GaAlAs2 (P-4m2) with Zn on 3.12% of the Ga sites (3.4×10²⁰ cm⁻³), ordered alloy, periodic array of neutral dopants, at the undoped r2SCAN lattice, no spin-orbit coupling
functional: TASK on r2SCAN geometries
remark: the same calculation in HSE06 missed its lab check
optical effective mass along c (undoped host with as many holes in rigid bands): 0.460 m_e
optical effective mass perpendicular to c (undoped host with as many holes in rigid bands): 0.466 m_e

vanadium-doped 2H-WS₂ (P63/mmc) at a doping level of 5.7×10²⁰ atoms/cm³ (3.12% W-site substitution), bulk layered material, ordered neutral dopants, lattice constants fixed at pristine r2SCAN+rVV10 values, SOC neglected
functional: LAK on r2SCAN+rVV10 geometries
remark: the same calculation in HSE06 missed its lab check
optical effective mass along c (undoped host with as many holes in rigid bands): 0.882 m_e
optical effective mass perpendicular to c (undoped host with as many holes in rigid bands): 0.690 m_e

P-substituted 2H-WSe₂ (P63/mmc, 2.08% of Se replaced, N_P = 6.7×10²⁰ cm⁻³), bulk layered material, ordered neutral dopants, lattice constants fixed at pristine r2SCAN+rVV10 values, SOC neglected
functional: HSE06 on r2SCAN+rVV10 geometries
remark: this method missed its lab check
optical effective mass along c (undoped host with as many holes in rigid bands): 1.18 m_e
optical effective mass perpendicular to c (undoped host with as many holes in rigid bands): 0.664 m_e

Cd-doped Si₃Ge (P-4m2, 2.08% of Si sites substituted, 7.5×10²⁰ cm⁻³), long-range-ordered alloy, q = 0 dopant with periodic images, nearest neighbors 2 Si and 2 Ge, r2SCAN lattice of the undoped host, site point group mm2, no SOC
functional: HSE06 on r2SCAN geometries
remark: this method missed its lab check; another form is close in energy, and other methods may prefer it
optical effective mass along c (undoped host with as many holes in rigid bands): 0.374 m_e
optical effective mass perpendicular to c (undoped host with as many holes in rigid bands): 0.375 m_e

InN:S (P63mc, [S] = 2.0×10²¹ cm⁻³, 6.25% of N sites), periodically doped with neutral impurities, r2SCAN cell parameters from before doping, excluding SOC
functional: r²SCAN
remark: the same calculation in HSE06 missed its lab check
optical effective mass along c (undoped host with as many electrons in rigid bands): 0.549 m_e
optical effective mass perpendicular to c (undoped host with as many electrons in rigid bands): 0.590 m_e

P4̅m2 InAlP₂ with C at 6.8×10²⁰ cm⁻³ on 3.12% of P sites, ordered alloy, neutral dopants in a periodic supercell, undoped r2SCAN lattice parameters, without SOC
functional: TASK on r2SCAN geometries
remark: the same calculation in HSE06 missed its lab check
optical effective mass along c (undoped host with as many holes in rigid bands): 0.723 m_e
optical effective mass perpendicular to c (undoped host with as many holes in rigid bands): 0.613 m_e

wurtzite CdSe (P63mc) with I on 6.25% of the Se sites (1.1×10²¹ cm⁻³), periodic array of neutral dopants, at the undoped r2SCAN+rVV10 lattice, no spin-orbit coupling
functional: LAK on r2SCAN geometries
remark: the same calculation in HSE06 missed its lab check
optical effective mass along c (undoped host with as many electrons in rigid bands): 0.451 m_e
optical effective mass perpendicular to c (undoped host with as many electrons in rigid bands): 0.482 m_e

2H-MoS2 (P63/mmc) with Re on 4.17% of the Mo sites (7.7×10²⁰ cm⁻³), bulk layered crystal, periodic array of neutral dopants, at the undoped r2SCAN+rVV10 lattice, no spin-orbit coupling
functional: HSE06 on r2SCAN+rVV10 geometries
remark: this method missed its lab check
optical effective mass along c (undoped host with as many electrons in rigid bands): 1.37 m_e
optical effective mass perpendicular to c (undoped host with as many electrons in rigid bands): 0.522 m_e